Simulation summary

AgRh2Zr3 (P4/mmm) / r²SCAN / unscreened Drude plasma energy: 5.01 eV / unscreened plasma energy (minimum over polarisation directions): 3.02 eV / energy of the lowest-lying plasmon: 12.07 eV / localised surface plasmon Q factor (−ε1/ε2) for 633 nm light: 0.91 / αs (opaque sample): 36 % / luminous transmittance of a 10 nm thick film: 46 %
MnPt6Sc (P4/mmm) / r²SCAN / unscreened Drude plasma energy: 5.16 eV / unscreened plasma energy (minimum over polarisation directions): 4.73 eV / αs (opaque sample): 38 % / luminous transmittance of a 10 nm thick film: 14 % / energy width ΔE of the hyperbolic window: 0.00 eV / average interband ε₂ between 800 and 2500 nm: 34
Al3CrTi4 (P4/mmm) / r²SCAN / unscreened Drude plasma energy: 3.01 eV / unscreened plasma energy (minimum over polarisation directions): 1.24 eV / energy of the lowest-lying plasmon: 16.83 eV / αs (opaque sample): 44 % / luminous transmittance of a 10 nm thick film: 20 % / energy width ΔE of the hyperbolic window: 0.00 eV
PtSiTa (Pnma) / r²SCAN / unscreened Drude plasma energy: 3.02 eV / unscreened plasma energy (minimum over polarisation directions): 2.90 eV / energy of the lowest-lying plasmon: 21.89 eV / αs (opaque sample): 49 % / luminous transmittance of a 10 nm thick film: 25 % / energy width ΔE of the hyperbolic window: 0.00 eV
Au6CrCu (P4/mmm) / r²SCAN / unscreened Drude plasma energy: 5.79 eV / unscreened plasma energy (minimum over polarisation directions): 5.58 eV / localised surface plasmon Q factor (−ε1/ε2) for 633 nm light: 1.1 / αs (opaque sample): 28 % / luminous transmittance of a 10 nm thick film: 37 % / energy width ΔE of the hyperbolic window: 0.00 eV
BaCu2 (I4_1/amd) / r²SCAN / unscreened Drude plasma energy: 3.37 eV / unscreened plasma energy (minimum over polarisation directions): 3.17 eV / energy of the lowest-lying plasmon: 6.99 eV / localised surface plasmon Q factor (−ε1/ε2) for 633 nm light: 0.62 / αs (opaque sample): 42 % / luminous transmittance of a 10 nm thick film: 37 %
AlPt2V (P4/mmm) / r²SCAN / unscreened Drude plasma energy: 3.68 eV / unscreened plasma energy (minimum over polarisation directions): 2.91 eV / energy of the lowest-lying plasmon: 12.66 eV / αs (opaque sample): 44 % / luminous transmittance of a 10 nm thick film: 17 % / energy width ΔE of the hyperbolic window: 0.00 eV
AlMo2Ti (F-43m) / r²SCAN / unscreened Drude plasma energy: 3.71 eV / energy of the lowest-lying plasmon: 18.45 eV / αs (opaque sample): 40 % / luminous transmittance of a 10 nm thick film: 17 % / average interband ε₂ between 800 and 2500 nm: 40
AgGa2Sr2 (C2/m) / r²SCAN / unscreened Drude plasma energy: 2.60 eV / unscreened plasma energy (minimum over polarisation directions): 1.87 eV / energy of the lowest-lying plasmon: 11.10 eV / localised surface plasmon Q factor (−ε1/ε2) for 633 nm light: 0.30 / αs (opaque sample): 43 % / luminous transmittance of a 10 nm thick film: 32 %
AgCuSc (P4/nmm) / r²SCAN / unscreened Drude plasma energy: 4.09 eV / unscreened plasma energy (minimum over polarisation directions): 3.45 eV / energy of the lowest-lying plasmon: 11.18 eV / αs (opaque sample): 48 % / luminous transmittance of a 10 nm thick film: 25 % / energy width ΔE of the hyperbolic window: 0.00 eV
LaPd4Ge (Cmmm) / r²SCAN / unscreened Drude plasma energy: 4.04 eV / unscreened plasma energy (minimum over polarisation directions): 3.22 eV / energy of the lowest-lying plasmon: 11.06 eV / localised surface plasmon Q factor (−ε1/ε2) for 633 nm light: 0.42 / αs (opaque sample): 38 % / luminous transmittance of a 10 nm thick film: 30 %
WPd4 (R-3m) / r²SCAN / unscreened Drude plasma energy: 5.88 eV / unscreened plasma energy (minimum over polarisation directions): 3.71 eV / energy of the lowest-lying plasmon: 23.44 eV / localised surface plasmon Q factor (−ε1/ε2) for 633 nm light: 0.62 / αs (opaque sample): 27 % / luminous transmittance of a 10 nm thick film: 17 %
CuGeSc (Pnma) / r²SCAN / unscreened Drude plasma energy: 1.71 eV / unscreened plasma energy (minimum over polarisation directions): 1.19 eV / energy of the lowest-lying plasmon: 16.15 eV / αs (opaque sample): 48 % / luminous transmittance of a 10 nm thick film: 23 % / energy width ΔE of the hyperbolic window: 0.00 eV
CaRh2Al3 (Cmcm) / r²SCAN / unscreened Drude plasma energy: 3.73 eV / unscreened plasma energy (minimum over polarisation directions): 3.18 eV / energy of the lowest-lying plasmon: 15.50 eV / localised surface plasmon Q factor (−ε1/ε2) for 633 nm light: 0.43 / αs (opaque sample): 40 % / luminous transmittance of a 10 nm thick film: 41 %
AlV (Pmma) / r²SCAN / unscreened Drude plasma energy: 3.55 eV / unscreened plasma energy (minimum over polarisation directions): 2.49 eV / energy of the lowest-lying plasmon: 17.97 eV / αs (opaque sample): 43 % / luminous transmittance of a 10 nm thick film: 22 % / energy width ΔE of the hyperbolic window: 0.00 eV
GaNbS2 (P-6m2) / r²SCAN / unscreened Drude plasma energy: 2.12 eV / energy of the lowest-lying plasmon: 20.35 eV / interband absorption onset energy: 0.54 eV / αs (opaque sample): 58 % / luminous transmittance of a 10 nm thick film: 24 % / energy width ΔE of the hyperbolic window: 0.00 eV
Zr2GaSb (P21/m) / r²SCAN / unscreened Drude plasma energy: 2.86 eV / unscreened plasma energy (minimum over polarisation directions): 2.70 eV / energy of the lowest-lying plasmon: 16.51 eV / αs (opaque sample): 47 % / luminous transmittance of a 10 nm thick film: 27 % / energy width ΔE of the hyperbolic window: 0.00 eV
Au2CuMg4 (R-3m) / r²SCAN / unscreened Drude plasma energy: 6.06 eV / unscreened plasma energy (minimum over polarisation directions): 5.05 eV / energy of the lowest-lying plasmon: 9.60 eV / localised surface plasmon Q factor (−ε1/ε2) for 633 nm light: 1.1 / αs (opaque sample): 24 % / luminous transmittance of a 10 nm thick film: 29 %
Ag2CaSrZn2 (P-3m1) / r²SCAN / unscreened Drude plasma energy: 5.48 eV / unscreened plasma energy (minimum over polarisation directions): 3.16 eV / energy of the lowest-lying plasmon: 4.35 eV / spectral width of the transmission window above the plasmon: 0.00 eV / localised surface plasmon Q factor (−ε1/ε2) for 633 nm light: 1.3 / αs (opaque sample): 26 %
tricopper silicide (Imm2) / r²SCAN / unscreened Drude plasma energy: 7.27 eV / unscreened plasma energy (minimum over polarisation directions): 7.10 eV / energy of the lowest-lying plasmon: 17.31 eV / localised surface plasmon Q factor (−ε1/ε2) for 633 nm light: 0.27 / αs (opaque sample): 33 % / luminous transmittance of a 10 nm thick film: 19 %
SrPd8Ga4 (I4/mmm) / r²SCAN / unscreened Drude plasma energy: 4.27 eV / unscreened plasma energy (minimum over polarisation directions): 4.14 eV / localised surface plasmon Q factor (−ε1/ε2) for 633 nm light: 0.35 / αs (opaque sample): 36 % / luminous transmittance of a 10 nm thick film: 28 % / energy width ΔE of the hyperbolic window: 0.00 eV
BaMg3Ag (P63/mmc) / r²SCAN / unscreened Drude plasma energy: 3.89 eV / unscreened plasma energy (minimum over polarisation directions): 3.72 eV / energy of the lowest-lying plasmon: 8.84 eV / localised surface plasmon Q factor (−ε1/ε2) for 633 nm light: 0.53 / αs (opaque sample): 35 % / luminous transmittance of a 10 nm thick film: 34 %
MgSc4Zn3 (P4/mmm) / r²SCAN / unscreened Drude plasma energy: 3.07 eV / unscreened plasma energy (minimum over polarisation directions): 2.57 eV / energy of the lowest-lying plasmon: 13.01 eV / localised surface plasmon Q factor (−ε1/ε2) for 633 nm light: 0.21 / αs (opaque sample): 45 % / luminous transmittance of a 10 nm thick film: 30 %
AgRh2Y2 (P4/mbm) / r²SCAN / unscreened Drude plasma energy: 3.61 eV / unscreened plasma energy (minimum over polarisation directions): 3.44 eV / energy of the lowest-lying plasmon: 11.63 eV / αs (opaque sample): 42 % / luminous transmittance of a 10 nm thick film: 19 % / energy width ΔE of the hyperbolic window: 0.00 eV